DFT results

ordered Ta1.5Nb1.5Te4 (P-6) by optB88-vdW -> formation energy from the elements -0.3 eV per atom
Mo2MgCN2 (P63/mmc) by GGA-PBEsol -> formation energy from the elements -0.8 eV per atom